DFT results

Calculations on In2TeS5 in P-3m1 with r2SCAN+rVV10 yield a calculated bandgap of 0.00 eV.
Calculations on Ba3ScInN4 in No. 15 with r2SCAN meta-GGA yield a ρ_calc of 4.83 g cm⁻³, a formation energy ΔEcp relative to the most competing phases of 103 meV per atom, an E_coh per atom of 4.41 eV/atom and a density of states at the Fermi level of 0.31 per eV per atom.
With r2SCAN meta-GGA, we obtain for BaHf5Sn3 in Immm a ρ_calc of 10.16 g cm⁻³, a formation energy ΔEcp relative to the most competing phases of 109 meV per atom, an E_coh per atom of 5.19 eV/atom and a density of states at the Fermi level of 0.78 per eV per atom.
With LDA+U, we obtain for Mg2InRuO6 in No. 146 a spin-spiral rotation angle per unit length (generalized Bloch theorem) of 247 ° per nm.
Calculations on chalcopyrite magnesium silicon nitride with r2SCAN meta-GGA yield a net spin moment of 0.00 μB per atom.
Calculations on BaV2Sb2 in No. 25 with r2SCAN meta-GGA yield a ρ_calc of 5.66 g cm⁻³, a formation energy ΔEcp relative to the most competing phases of 152 meV per atom, an E_coh per atom of 3.81 eV/atom and a density of states at the Fermi level of 0.53 per eV per atom.
Calculations on Zn3GaN3 in No. 14 with r2SCAN meta-GGA yield a volume of 11.6 A^3/atom.
With r2SCAN+rVV10, we obtain for SnSiP2 in No. 19 a volume of 21.0 A^3/atom.
With HSE06 hybrid DFT, we obtain for PtZr2O6 in No. 136 a calculated minimum vertical gap between the valence and conduction bands of 3.13 eV, a ρ_calc of 7.22 g cm⁻³ and a formation energy ΔEcp relative to the most competing phases of 77 meV per atom.
With HSE06 hybrid DFT, we obtain for Ba2MnTaO6 in No. 139 a largest atomic magnetic moment of 3.31 μB, a saturation magnetisation μ_0M_s of 0.00 T and a magnetic energy difference ΔE = E_other − EFM (lowest-energy other order) of -8 meV per magnetic atom.
With r2SCAN+rVV10, we obtain for an As4Te4(20-1) slab in No. 14 a γ_surf of 0.22 J m⁻².
With r2SCAN meta-GGA, we obtain for a TlCa3N3(110) slab in No. 123 an E_vac − EF of 3.32 eV.
With r2SCAN meta-GGA, we obtain for BaPt5In2 in No. 62 a ΔEf of -0.63 eV/atom.
Calculations on La2VO5 in No. 141 with r2SCAN+U yield a largest atomic magnetic moment of 0.73 μB, a saturation magnetisation μ_0M_s of 0.00 T and a magnetic energy difference ΔE = E_other − EFM (lowest-energy other order) of -1 meV per magnetic atom.
With r2SCAN+U, we obtain for Ni2ScNbO6 in No. 155 a volume of 10.9 A^3/atom.
Calculations on NdPd4H4 in I4/m with r2SCAN+rVV10 yield a ΔEf of -0.42 eV/atom.
Calculations on FeCoNi2Ge2 in No. 164 with r2SCAN meta-GGA yield a modulus of rigidity (G) of 56 GPa and a modulus of elasticity of 152 GPa.
Calculations on Cu2CoSbO5 in No. 15 with r2SCAN+U+rVV10 (remark: the magnetic order is undecided) yield a saturation magnetisation μ_0M_s of 0.00 T and a magnetic energy difference ΔE = E_other − EFM (lowest-energy other order) of -16 meV per magnetic atom.
Calculations on Sr5CaRu3H18 in No. 44 with r2SCAN meta-GGA yield a modulus of rigidity (G) of 35 GPa and a modulus of elasticity of 87 GPa.
Calculations on MgAuScSiS4 in No. 1 with r2SCAN+rVV10 yield a volume of 20.1 A^3/atom.
Calculations on AuAl in No. 141 with r2SCAN meta-GGA yield a B0 of 123 GPa.
With r2SCAN+rVV10, we obtain for MgSn5N4 in No. 156 a ρ_calc of 6.08 g cm⁻³, a formation energy ΔEcp relative to the most competing phases of 63 meV per atom, an E_coh per atom of 4.00 eV/atom and a density of states at the Fermi level of 0.18 per eV per atom.
With r2SCAN meta-GGA, we obtain for RbBC8 in No. 189 a volume of 14.1 A^3/atom.
Calculations on Al9P in No. 6 (non-spin-polarized) with r2SCAN meta-GGA yield a ΔEf of -0.07 eV/atom.